DFT results

At the r²SCAN+D3(BJ) level, BiNS2F6 (Cmmm) (under +1.5% shear between [100] and [010]) (remark: doubtful) shows a conduction-band effective mass of 1.98 m₀. At the rev-vdW-DF2 level, HfTaTeSSe2 (C2/m) ((010)-plane biaxial strain: -1.6%) shows a volume per atom of 23.5 A^3/atom. At the PBEsol level, InF3 (R-3c) (+1.5% biaxial strain in the (0001) plane) shows a static k value of 6.2. At the LDA level, La2Ir3CuTl4 (P-4m2) (remark: doubtful: it includes the strain energy of another functional's geometry) shows a formation energy per atom of -0.07 eV per atom.